Calculated properties

Hf(OiPr)4 adsorbed on bare Co(0001), associative (non-dissociative) adsorption at 0.68 nm⁻² by vdW-DF2 => shortest bond length between an Hf atom of the adsorbate and an Co atom of the surface 3.06 angstrom